ordered Sc0.2Ga0.8N (space group I4/m, No. 87) | r²SCAN+D3(BJ)-ATM | heat of formation: -0.6 eV atom⁻¹
LuCuSn (space group P63mc) | DFT-LDA | heat of formation: -0.6 eV atom⁻¹
Fe4Pd5 (space group I4/mmm, No. 139) | HSE06 hybrid DFT (remark: doubtful: it relaxed to a cell whose proportions differ from the given one's by over 8%) | heat of formation: -0.3 eV atom⁻¹
AuPt5 (space group P-62m, No. 189) | PET-OMat-S (machine-learned potential) | heat of formation: 0.1 eV atom⁻¹
ordered SnS0.125Se0.375Te0.5 (space group R-3m, No. 166) | HSE06 hybrid DFT (remark: doubtful: it includes the strain energy of another functional's geometry) | heat of formation: -0.3 eV atom⁻¹
Ge3Pd3Ti2W (space group Amm2, No. 38) | r2SCAN meta-GGA | heat of formation: -0.4 eV atom⁻¹
SnSi4C5 (space group Imm2) | HSE06 hybrid DFT | heat of formation: 0.0 eV atom⁻¹
TiZnZr (space group I4mm, No. 107) | PET-OMat-S (machine-learned potential) | heat of formation: -0.2 eV atom⁻¹